[r2SCAN+rVV10] Ag2Ba3O4Br [P4/mmm]: formation energy = -1.93 eV/atom
[LDA] monoclinic Cs1 Cu1 La2 Se6 [No. 15], compare: mixture: calculated band gap in LDA = 0.23 eV
[r2SCAN] rhombohedral Al2 Mg1 O6 Ti1 [No. 146]: volume = 9.3 Å³/atom
[HSE06] NaGaBr2Cl2 [Fmm2]: calculated least direct gap = 5.27 eV
[r2SCAN] cubic Ga1 Mg1 Mn1 Ni1 [No. 216]: net magnetic moment = 1.01 μB/atom
[PBE] hexagonal Al3 Dy3 Ir1 Si2 [No. 189] (remark: 4f levels left out): calculated band gap = 0.00 eV
[HSE06] hexagonal Al1 Ge1 Se1 [No. 186]: calculated least direct gap = 1.43 eV
[r2SCAN+rVV10] alpha-AgGaO2 [No. 166]: shear modulus = 47 GPa, Young's modulus = 130 GPa